First-principles data

Zn2Ta3O5N3 (Cmc21) by GGA-PBEsol => magnetic moment per atom 0.00 μ_B/atom
CsTh2Te3 (P4/mmm) by r²SCAN => theoretical density 8.15 g/cm^3, E$_{hull}$ (compound itself excluded from the hull) 31 meV per atom, cohesive energy 4.57 eV atom⁻¹, electronic density of states at the Fermi level N(E$_F$) 0.36 per eV per atom
Ir$_3$PtPb$_4$O$_{14}$ (C2/m), (001)-oriented surface by r²SCAN (remark: perhaps lowered by a distortion) => surface energy γ 1.11 J/m^2
Ta$_7$Se$_2$S (P4/nmm) by r2SCAN+rVV10 => average volume per atom 18.2 Å^3/atom
Ta$_3$AsO$_{10}$ (P1) by r²SCAN => compression modulus 148 GPa
ordered inverse spinel MnMg$_2$O$_4$ by r²SCAN => heat of formation -2.62 eV atom⁻¹
MoSi2-type PdZr$_2$ (I4/mmm), (001)-oriented surface by r²SCAN => surface energy γ 1.67 J/m^2
Ag15CuGa8B8O32 (C2) by r2SCANh => heat of formation -1.50 eV atom⁻¹
AlLa$_3$S$_6$ (Cmc2$_1$) by HSE06 => calculated smallest direct band-gap energy E$_g$,dir 3.10 eV, calculated band-gap energy (incl. SOC) 3.09 eV, theoretical density 4.05 g/cm^3, E$_{hull}$ (compound itself excluded from the hull) -3 meV per atom
In$_5$N$_4$ (R3m) by r2SCAN+rVV10 => shear modulus μ 44 GPa, modulus of elasticity in tension 117 GPa
Bi$_2$Zr$_3$N$_2$ (P$\bar{3}$m1) by r²SCAN => calculated band gap 0.00 eV
Zr$_6$RbCl$_7$ (P3) by r2SCAN+rVV10 => compression modulus 28 GPa
SnMgSe$_3$ (R$\bar{3}$) by r2SCAN+rVV10 => average volume per atom 24.3 Å^3/atom
Sn2O3 (Pca21) by r2SCAN+rVV10 => energy cost of exfoliation per unit area (ΔE$_{exf}$) 26.8 meV/Å^2
Zn$_2$Mg$_2$Ba$_2$B$_3$As$_4$N$_3$ (P321), point defect V$_{N}^{0}$ by r²SCAN => total magnetic moment change ΔM upon vacancy formation 1 Bohr magnetons
Pb$_3$O$_4$ (P4$_2$/mbc), face: (0 0 1) by a learned potential, on slabs that it relaxed and DFT didn't => weighted surface energy ⟨γ⟩ from the Wulff construction (slabs optimised with an ML potential, not with DFT) 0.52 J/m^2, relative area of the predominant {hkl} family on the equilibrium crystal shape (ECS), from MLIP-optimized slabs without DFT reoptimization 52 %, flatness of the equilibrium crystal shape from slabs relaxed with a machine-learning potential rather than DFT 1, elongation of the Wulff polyhedron based on surface slabs relaxed by a machine-learned force field instead of DFT 2.06, sphericity Ψ of the Wulff construction from slabs optimized with a machine-learned interatomic potential and not with DFT 0.87, area fraction of {001} facets in the Wulff shape (MLIP-relaxed slabs, no DFT relaxation) 0.00 %